DFT results

bare Pd(111) surface, C atom (bonded to H, 2 C and Hf; one of 5 alike) of intact adsorbed HfCp(NMe2)3, θ = 0.95 nm⁻² by PBEsol ΔSCF on r2SCAN+rVV10 geometries (remark: its lab check passed, but had no case like this; the hole is probably overscreened in this small cell; a charge-transfer final state, so the main line may lie higher) -> core-level C 1s binding energy (from the Fermi level, calibrated to one measured line) 285.09 eV
aqueous [Cd(C5H7O2)(OH)(H2O)2], distorted trigonal bipyramidal, singlet, ligand bound by 2 carbonyl O; ligand, in any protonation state: acetylacetonate by ωB97M-V/SMD//B3LYP-D4 with no outer waters -> HOMO energy -8.650 eV, LUMO energy (may be a diffuse state) 0.553 eV, continuum solvation energy -140.4 kJ/mol, dipole moment 11.33 D